Calculated properties

According to r²SCAN+U, ZrV$_{2}$O$_{4}$ [No. 91] has a maximum local moment m$_{max}$ of 2.07 μB, a saturation magnetic polarisation J$_{s}$ of 0.00 T and a magnetic energy difference ΔE = E$_{other}$ − E$_{FM}$ (lowest-energy other order) of -252 meV per magnetic atom. According to r2SCAN, ScMo2N3 [P1] (no spin) has a density ρ of 6.97 g/cm³, an E$_{coh}$ per atom of 5.98 eV per atom and a DOS at the Fermi level of 0.246 per eV per atom. At the r²SCAN0 level, SiO2 [I-43m] shows a total magnetic moment per atom of 0.0 μB per atom. According to r2SCAN, Ni$_{2}$Pd$_{3}$H [No. 139] has a total magnetic moment per atom of 0.4 μB per atom.